Computed values

crystal & symmetry & case & functional & remark & result \\
\hline
monoclinic HfO2 & P21/c & Y on Hf's site next to interstitial H, charge +1, spin 1/2, about C1 symmetry, nucleus: O with 3 Hf at 2.04 to 2.16 Å, 2.71 Å from the atom with the most spin & hybrid DFT (HSE06) & - & atomic p spin population ρ$_p$ (PAW sphere) 0.066 electrons \\
a-In–Ga–Zn–O with cation ratio In:Ga:Zn = 2:3:1 & - & In atom (neighbours O at 2.06, 2.07, 2.07, 2.09 and 2.43 Å; nearest metal Ga at 2.94 Å; 2.76 Å from the defect) at interstitial H (charge +1; as a hydroxyl; nearest metals In at 2.5 Å, In at 2.6 Å, In at 2.8 Å, In at 2.9 Å and Ga at 3.1 Å) & LAK ΔSCF on r2SCAN geometries & not checked against measurements; a learned potential made the glass; without the cell's charged background, about 0.2 eV higher per unit of positive charge & In 3d XPS binding energy shift vs. the mean over In atoms in the defect-free film 0.15 eV \\
α-cristobalite SiO$_2$(101) terminated by 4.9 non-geminal single silanol groups per nm² & - & reaction O-InEt2* + O3 → O-InEt(OOOEt)* (oxidant's insertion; following O-H* + InEt3 → O-InEt2* + C2H6; the grafted In is bonded to one O and one OH of the surface), 1.63 nm² supercell & r2SCAN+rVV10 & an electron probably moves on adsorption; its electronic state is in doubt; the surface has already gained unpaired spins & zero-point energy correction to the activation energy from the adsorbed state 0.00 eV \\
polar orthorhombic (Pca21) HfO2 with Sn on 6.25% of the cation sites & - & (001) film at -2% biaxial strain, one quasi-random Hf30Sn2O64 cell, uniform polarization reversal with oxygen crossing the cation planes, through Pbcm & r2SCAN+rVV10 & not checked against measurements & ferroelectric switching barrier 143.8 meV per formula unit; energy difference between the reversed and initial states at fixed dopant positions 0.2 meV per formula unit; spontaneous polarization P$_s$ (half the switched charge along c) 67.8 μC/cm² \\
gaseous MnCp(NCMe) & - & name: (acetonitrile)(cyclopentadienyl)manganese & ωB97M-V//ωB97X-D3(BJ) & not checked against measurements; a ground state's spin is unsure; spin-contaminated & EA (adiabatic) 0.09 eV \\
cyclo[CH(SiCl2)CHCHCHCH] adsorbed on Si-terminated Mo5Si3(110) & - & - & rev-vdW-DF2 & - & net atoms-in-molecules (AIM) charge of the adsorbate -1.43 e; work function change upon adsorption at one adsorbate per 1.01 nm² -0.26 eV; highest unscaled harmonic adsorbate frequency ω$_{max}$ 3106 cm^-1 \\
(Mg, Mo)-codoped w-AlN with Mg on 6.25% and Mo on 2.08% of cation sites & - & stress-free, single Al$_{44}$Mg$_3$MoN$_{48}$ special quasirandom structure, lowest-barrier path found without constraints for polarization reversal in 48 formula units & r2SCAN+rVV10 & - & average volume per cation in the transition-state structure 21.52 Å^3; c/a (TS) 1.605; calculated E$_{gap}$ (at the transition state) 1.5 eV \\
ClF3 adsorbed on bare β-Si3N4(0001) & - & coverage 0.67 per nm², reacted: split into Cl (on N) and 3 × F (on Si), 3 Cl-F bonds opened & r2SCAN+rVV10 & the surface is metastable, as it has a lower form & net Bader charge on the adsorbate's original atoms -2.57 e; vacuum level shift upon adsorption 0.33 eV; adsorbate spin magnetic moment from Hirshfeld partitioning (absolute value) 0.00 μB \\
h-BN & - & (C$_{N}$–B$_{N}$) defect complex, at the measured lattice, charge 0, spin 1/2, about C1 symmetry, nucleus: B with 1 N at 1.38 Å, 1 C at 1.50 Å and 1 B at 1.59 Å, 1.59 Å from the atom with the most spin & hybrid DFT (HSE06) & - & nuclear quadrupole coupling constant of ¹¹B -3.30 MHz; asymmetry of the EFG tensor 0.70; Voronoi spin population of the atom 0.118 electrons; atomic s spin population ρ$_s$ (PAW sphere) 0.006 electrons; atomic p spin population ρ$_p$ (PAW sphere) 0.066 electrons \\
Ru on an Al site at the Σ3 (112)[1$\bar{1}$0] symmetric tilt grain boundary of L1_2-ordered Al$_3$Sc & - & ground-state solute position, one solute per 1.64 nm² of boundary & DFT (r2SCAN) & - & shortest Ru-Al distance from the solute 2.56 Å; shortest Ru-Sc distance from the solute 2.73 Å; Bader charge of the ruthenium solute -3.25 e; V$_{Voronoi}$ of the Ru solute 14.9 Å^3 \\
gas-phase protolysis Ir(cod)Cp + HI → Ir(cod)I + CpH & - & cod: 1,5-cyclooctadiene & transition-state theory with Eckart tunneling on ωB97M-V//ωB97X-D3(BJ) & this method missed its lab check on rates & base-10 logarithm of the high-pressure-limit probability of reaction per collision at 100 °C -15.9; base-10 logarithm of the high-pressure-limit probability of reaction per collision at 200 °C -13.6; base-10 logarithm of the high-pressure-limit probability of reaction per collision at 300 °C -12.0; base-10 logarithm of the high-pressure-limit probability of reaction per collision at 400 °C -11.0 \\
a-In–Ga–Zn–O with cation ratio In:Ga:Zn = 2:1:1 & - & O atom (of those within 4 Å) whose 1s level changes most at an O vacancy (charge 0) & r2SCAN with a full core hole & such values missed their lab check; a learned potential made the glass; some sites may ionize in a larger cell; some sites include a lasting rearrangement of the glass & 1σ dispersion of the change in X-ray absorption centroid position at the oxygen K edge over 33 sites 0.20 eV; shift of the intensity-weighted mean energy of the oxygen K-edge absorption from the same atom's defect-free value, averaged across the 4 sites where the absorber is bound to 2 In and 1 Ga 0.11 eV; mean O K-edge center-of-mass shift with respect to the defect-free structure at the same site, 6 sites bonded to 2 In, 1 Ga and 1 Zn -0.10 eV; mean O K-edge center-of-mass shift with respect to the defect-free structure at the same site, 3 sites bonded to 3 In 0.01 eV; shift of the intensity-weighted mean energy of the oxygen K-edge absorption from the same atom's defect-free value, averaged across the 3 sites where the absorber is bound to 3 In and 1 Zn -0.22 eV \\
near-interface Ga vacancy, HfO$_2$ on (0001) GaN & - & in GaN, 6.1 Å from interface 1 (GaN (0001), Ga face, against HfO$_2$), 4 N neighbours & DFT (r2SCAN) & one site in one model; the defect moves or rebonds away from this site; the same calculation in HSE06 missed its lab check & E(+3/0) − E$_V$, with E$_V$ of GaN 0.29 eV \\
amorphous In-Ga-Zn oxide (In:Ga:Zn = 4:1:1) & - & O atom (bonded to 2 In and 1 Ga; 3.49 Å from the defect) at an O vacancy (charge 0; the missing O was bonded to 3 In; nearest metals In at 1.5 Å, In at 2.3 Å, In at 2.8 Å, In at 3.8 Å and In at 3.9 Å) & DFT (r2SCAN) & not checked against measurements; a learned potential made the glass; includes a lasting rearrangement of the glass; with the core hole its sign may differ & O 1s binding energy shift in the initial-state approximation, relative to the O mean in the pristine film -0.20 eV; defect-induced initial-state shift in the O 1s binding energy of the same atom -0.36 eV \\
magnesium-doped monoclinic HfO$_2$, S.G. P21/c, 3.12% cation-site doping, O-site vacancies 1.56% compensating and 3.12% uncompensated & - & zero pressure, one Hf$_{31}$MgO$_{61}$ SQS & r2SCAN+rVV10 & not checked against measurements & calculated E$_{gap}$ (counting any defect levels) 1.3 eV \\
PH$_3$ on clean sphalerite-structure ZnS(110) & - & intact molecule, surface coverage 0.82 nm^-2 & r2SCAN+rVV10 & this method missed its lab check & adsorption energy E$_{ads}$ (negative = exothermic) -0.81 eV \\
cerium-doped Hf$_{0.5}$Zr$_{0.5}$O$_2$ in the polar Pca2_1 phase, Ce on 12.5% of cation sites & - & (001) thin film, in-plane biaxial strain +2%, one Hf$_{14}$Zr$_{14}$Ce$_4$O$_{64}$ quasirandom supercell, homogeneous ferroelectric switching along the polar/spacer layer-exchange path & r2SCAN+rVV10 & - & mean anion displacement between the two polarization states, relative to the cations 0.491 Å; anion effective charge Z$_{eff}$ averaged over its displacement -1.85 e \\
*BF$_2$ → *BF + *F over Rh(100) & - & - & harmonic transition-state theory on RPBE//rev-vdW-DF2 & - & log10 of the forward rate constant in s⁻¹ at 200 °C 3.2; log10 of the forward rate constant in s⁻¹ at 300 °C 4.7; log10 of the forward rate constant in s⁻¹ at 400 °C 5.9; common logarithm of the rate constant of the back reaction in s⁻¹ per site, at 300 °C and unit coverages 6.8 \\
amorphous indium zinc oxide with an atomic In:Zn ratio of 5:1 & - & O atom (bonded to 4 In; 3.48 Å from the defect) at interstitial H (charge -1; as H on metal; nearest metals In at 1.8 Å, In at 2.3 Å, In at 2.4 Å, In at 3.6 Å and In at 3.7 Å) & HSE06 on r2SCAN geometries & such values missed their lab check; a learned potential made the glass; usually not the lowest form at this charge; includes a lasting rearrangement of the glass & ¹⁷O quadrupole coupling constant (C_Q) 2.10 MHz \\
reaction Co(EtCp)2* → Co(cyclo[C(CHCH3)CHCHCHCH])(EtCp)* + H* on Co(0001) & - & - & harmonic transition-state theory on optB88-vdW//rev-vdW-DF2 & the same calculation in rev-vdW-DF2 missed its lab check on barriers; an adsorbate's ring lies on the surface, and has nearly left its metal & common logarithm of the rate constant of the back reaction in s⁻¹ per site, at 300 °C and unit coverages -0.2 \\
polar orthorhombic (Pca21) ZrO2 with Sr on 6.25% of the cation sites and W on 6.25% of the cation sites & - & stress-free, one quasi-random Zr28Sr2W2O64 cell, single domain, axis 1 the long one and 3 along the polarization as counted from fluorite & r2SCAN+rVV10 & not checked against measurements & 33 component of the piezoelectric stress tensor e -2.12 C/m2; 31 component of the piezoelectric stress tensor e -2.40 C/m2; 32 component of the piezoelectric stress tensor e -2.08 C/m2; 15 component of the piezoelectric stress tensor e -0.29 C/m2; 24 component of the piezoelectric stress tensor e 0.80 C/m2 \\
reaction N$_2$H$_4$* → 2 NH$_2$* on Mo(110) precovered with 2.3 (EtCp) per nm² & - & supercell area of 1.75 nm² & r2SCAN+rVV10//rev-vdW-DF2 & the same calculation in rev-vdW-DF2 missed its lab check on clean surfaces' barriers; any barrier to entering the layer is left out & E$_{TS}$ − E(gas-phase reactant) -0.78 eV \\
zinc-blende GaP & F$\bar{4}$3m & Au$_{Ga}$, charge -1, spin 1/2, about Cs symmetry, nucleus: Ga with 4 P at 2.32 to 2.37 Å, 5.95 Å from the atom with the most spin & r2SCAN on HSE06 geometries & - & Voronoi spin population of the atom 0.011 electrons \\
gas-phase dissociative ionization e⁻ + CoFCl(tmeda) → CoFCl + tmeda⁺ + 2 e⁻ & - & tmeda: tetramethylethylenediamine & B2GP-PLYP-D3(BJ)//ωB97X-D3(BJ) & not checked against measurements & thermochemical threshold at 0 K 9.37 eV \\
CdSe & P63mc & wurtzite structure, in shear on (10-10) along [-12-10], other stresses relaxed & DFT (r2SCAN) & - & shortest interatomic distance d(Cd–Se) at the highest stress for pairs that were neighbours before straining 2.64 Å; length of the longest original Cd–Se bond at the stress maximum 2.72 Å \\
gaseous SeH(NiPr2) & - & name: (diisopropylamido)hydridoselenium & PBE0-D3(BJ)//ωB97X-D3(BJ) & not checked against measurements; the ion is at best metastable & AIE 7.09 eV \\
one He guest atom on free-standing monolayer 1H-MoSe$_2$ in which one Se of the top face is swapped for O & - & at the top of the permeation barrier & r2SCAN+rVV10 & - & maximum guest harmonic frequency in the rigid-sheet approximation 791 cm^-1; harmonic vib. freq. of the guest (2nd highest, frozen host) 649 cm^-1; real wavenumber along the path with the sheet held still 130 cm-1 \\
rupture of the Si–N linkage of Si(NH$_2$)F$_2$–NHSiH$_3$ (a molecular model of silicon nitride) by H$_3$PO$_4$ and H$_3$O⁺ acting together in water & - & 1 M pre-complexed etchant, +3 explicit H2O, associative route & ωB97M-V/SMD//B3LYP-D4 & this method missed its lab check & G(reactant complex) − G(separated reactants) at 25 °C 20.3 kJ mol⁻¹; Gibbs free energy of the first intermediate (adduct) relative to the separated reactants at 25 °C -32.9 kJ mol⁻¹; Gibbs free energy change from the isolated reactants to the second transition state (hydrogen transfer) at 25 °C -2.6 kJ mol⁻¹; Gibbs free energy of the second intermediate (adduct) relative to the separated reactants at 25 °C -39.8 kJ mol⁻¹; Gibbs free energy of TS3 (Si-O bond formation) relative to the separated reactants at 25 °C -22.5 kJ mol⁻¹; Gibbs free energy change for forming the third intermediate (adduct) from the isolated reactants at 25 °C -76.1 kJ mol⁻¹ \\
Ti$_2$N & P4$_2$/mnm & Cl trapped at a vacancy of N, Cl adjacent to 6 Ti & DFT (r2SCAN) & rough, from a coarse k-mesh & trace of the relaxation volume tensor 12.0 Å^3 \\
4H-SiC & - & Cl$_{C}$, 4H polytype, C(h) site, q = -1, no phonon-carrier scattering, defect concentration 1×10²⁰ cm⁻³, directionally averaged & HSE06 (partly with r2SCAN force constants) + T-matrix and Boltzmann transport & the same calculation in r2SCAN missed its lab check on dopants that give free carriers; the defect's scattering is probably a little low; from a small supercell, whose images affect the defect strongly & κ$_L$ (300 K, boundary MFP 20 nm) 23.1 W/m·K; κ$_L$ (300 K, boundary MFP 100 nm) 47.3 W/m·K; κ$_L$ (300 K, boundary MFP 1000 nm) 96.3 W/m·K \\
bare cubic TaN(100), distorted & - & intact adsorbed BuSH, coverage 0.65 per nm² & r2SCAN on r2SCAN+rVV10 geometries & the thin slab distorts; the surface is metastable, as it has a lower form & post-adsorption work function φ 2.73 eV \\
ScAl & Pm$\bar{3}$m & dissolved Fe, element-rich limits at μ$_i$ = μ$_i$(pure element) or where a vacancy formation energy reaches zero, other compounds neglected & DFT (r2SCAN) & this method missed its lab check; this route is in doubt & equilibrium activation energy Q for diffusion via Al vacancies in the Sc-rich limit, measured from its lowest-energy site 3.26 eV; Q (V_Al mechanism, equilibrium, Al-rich, from the most stable site) 4.42 eV \\